Calculated properties

PBEsol on HSE06 geometries gives carbon replacing silicon complexed with carbon replacing nitrogen in beta-silicon nitride (charge 0, spin 1/2, on the N site with 3 Si at a mean 1.73 Å, about Cs symmetry, nucleus: C with 3 N at 1.53 to 1.54 Å and 1 C at 1.55 Å, part of the defect, 1.55 Å from the atom with the most spin) a ¹³C Fermi contact term a of -25.5 MHz, an axial component b of the carbon-13 hyperfine tensor (A∥ = a + 2b) of 0.61 MHz and a net spin within the atom's Voronoi cell of 0.000 electrons.
RPBE//rev-vdW-DF2 predicts that surface decomposition of CH2NH2* to CH2NH* + H* on the Si termination of tetragonal-phase WSi2(112) (remark: not checked against measurements) has a reaction energy E_rxn, non-interacting separate adsorbates of -0.23 eV.
RPBE//rev-vdW-DF2 predicts that the reaction of adsorbed hfac with adsorbed NH3 to give adsorbed Hhfac and adsorbed NH2 on Ir(211) (Hhfac: hexafluoroacetylacetone (enol), hfac: hexafluoroacetylacetonate) (remark: a lower minimum lies just before the saddle) has a ΔE‡ from the separately adsorbed reactants of 1.21 eV.
rev-vdW-DF2 predicts that Ru(C2H5)Cp(CO)2 adsorbed on Ru(0001) precovered with 3.1 C2H5 per nm² (simulation cell of 1.59 nm² in the surface plane) has a minimum Ru-Ru bond length between adsorbate and surface of 2.82 angstrom, a shortest C–Ru bond length between adsorbate and surface of 2.08 angstrom, a shortest O–Ru bond length between adsorbate and surface of 2.14 angstrom, a longest Ru–C bond in the adsorbed species of 2.38 angstrom, a maximum C–C bond distance in the adsorbate of 1.52 angstrom and a longest C–O bond in the adsorbed species of 1.27 angstrom.
transition-state theory on HSE06-D3(BJ)//r2SCAN+rVV10 with a ωB97M-V cluster correction predicts that the reaction SiCl4(g) → SiCl3* + Cl* (dissociative adsorption) at the two atoms of one dimer (bare Si and bare Si) on otherwise H-covered Si(001)-2×1 (2.36 nm² cell) (remark: r2SCAN+rVV10 missed its lab check on barriers) has a log10 of the surface reaction rate constant in s⁻¹, starting from the adsorbed state, at 800 °C of 10.3 and a log10 of the surface reaction rate constant in s⁻¹, starting from the adsorbed state, at 1000 °C of 10.6.
RPA@PBEsol//r2SCAN+rVV10 gives TiCl4 adsorbed on hydroxylated monoclinic HfO2(001), with 7.6 bridging OH per nm² (coverage 0.95 per nm², intact) (remark: not checked against measurements) an adsorbate binding energy Eb (more negative = stronger binding) of -1.92 eV.
transition-state theory on optB88-vdW//r2SCAN+rVV10 predicts that the reaction O-H* + MoOCl4 → O-MoOCl3* + HCl on TiN(111) + 1 ML O (next-layer N sites) + 1/3 ML H (on O) (surface cell area 0.93 nm², p = 10 Pa) (remark: r2SCAN+rVV10 missed its lab check on sticking probabilities; a lower path may exist; includes a rearrangement of the surface; with estimated vibrations) has an Arrhenius activation energy for reaction from the adsorbed state (250 °C) of 0.62 eV and a log10 of the rate constant from the adsorbed state in s⁻¹ at 250 °C of 7.9.
DFT (LDA) gives Ca-Ti co-doped wurtzite GaN with 12.5% Ca and 12.5% Ti on the cation sites (0 GPa, one Ga36Ca6Ti6N48 quasirandom supercell, lowest of the unconstrained ferroelectric switching paths found, 48 formula units) (remark: not checked against measurements) a ferroelectric switching barrier of 78.1 meV per formula unit.
DFT-r2SCAN gives titanium (Ti) (space group P63/mmc) (under [0001] uniaxial tensile stress) (remark: in r2SCAN the structure is unstable, or nearly so, even before it's strained) a bond length d of the most stretched Ti–Ti pair at a tensile strain of 27.5% of 3.352 angstrom, a bond length d of the most stretched Ti–Ti pair at a tensile strain of 30% of 3.401 angstrom, a bond length d of the most stretched Ti–Ti pair at a tensile strain of 32.5% of 3.451 angstrom, a bond length d of the most stretched Ti–Ti pair at a tensile strain of 35% of 3.501 angstrom, a bond length d of the most stretched Ti–Ti pair at a tensile strain of 37.5% of 3.552 angstrom and a bond length d of the most stretched Ti–Ti pair at a tensile strain of 40% of 3.603 angstrom.
DFT-HSE06 gives a vacant magnesium site complexed with nitrogen replacing oxygen in periclase (magnesium oxide) (charge -2, spin 1/2, about C4v symmetry, nucleus: O with 6 Mg at 2.09 to 2.18 Å, 2.96 Å from the atom with the most spin, mean of 4 alike) a ¹⁷O HFC principal value Aii (lowest in magnitude) of -2.45 MHz, an oxygen-17 hyperfine interaction tensor eigenvalue with the middle absolute value of -2.45 MHz, a largest-magnitude principal value of the ¹⁷O hyperfine tensor of -10.5 MHz and a core-polarization contribution to the ¹⁷O isotropic hyperfine coupling constant of 1.93 MHz.
DFT-PBEsol gives the band of the rock of CH3 bonded to C (the higher in wavenumber of 2 such; 3 modes per cell) at the reacting site after the step O-H* + Hf(MeCp)2Me(OMe) → O-Hf(MeCp)2(OMe)* + CH4 on hydroxyl-terminated α-Al2O3(0001) (15.3 μ-OH/nm²) (lateral cell size 1.4 nm²) (remark: such values missed their lab check in r2SCAN+rVV10; the product may have lower forms) an intensity-weighted average harmonic wavenumber of 1002 1/cm.
RPBE predicts that gallium nitride (GaN) (space group P63mc) (WZ phase, relaxed [2-1-10] tensile test, constant P = −2 GPa, σ and ε referenced to the hydrostatic state) has a true tensile stress σ at ε = 15% of 26.5 GPa, a true tensile stress σ at ε = 17.5% of 28.5 GPa, a true tensile stress σ at ε = 20% of 29.9 GPa, a true tensile stress σ at ε = 22.5% of 30.7 GPa, a true tensile stress σ at ε = 25% of 31.1 GPa and a true tensile stress σ at ε = 27.5% of 31.1 GPa.
DFT-r2SCAN gives an interstitial metal atom, Ni, in a-SiN:H with hydrogen concentration of 20 at.% (charge state 0, averaged over cells) (remark: not checked against measurements; the glass is a bond-switching model) a barrier for 10 Å migration out of its deepest site of 2.18 eV.
ωB97M-V//r2SCAN+rVV10 gives the reaction O-Mo(NMe2)3* → O-MoH(NMe2)2* + MeN=CH2 (β-hydride elimination; following O-H* + Mo(NMe2)4 → O-Mo(NMe2)3* + HNMe2; the grafted Mo is bonded to one O of the surface) on α-cristobalite SiO2(101) with single silanols (one OH per surface Si) at 4.9 per nm² (1.63 nm² slab cell) (remark: not checked against measurements) an E_rxn, adsorbed final state, no desorption of 1.02 eV.
r2SCAN with semicore states predicts that a Zn atom (bonded to 4 O at 1.98 to 2.06 Å) in amorphous phase of In-Ga-Zn-O with 2:1:3 cation stoichiometry (defect-free, melt-quenched sample 1) (remark: such values missed their lab check; a learned potential made the glass) has a ⁶⁷Zn quadrupolar coupling constant C_Q of 15.1 MHz.
ωB97M-V//ωB97X-D3(BJ) gives the gas-phase dissociation c-C4H3F5⁻ (much stretched) → C4H3F4⁻ (SMILES F[C]1CC(F)C1(F)F) + F (parent molecule: 1,1,2,2,3-pentafluorocyclobutane) (remark: not checked against measurements; the ion is at best metastable) a dissociation energy D_0 of 3.18 eV.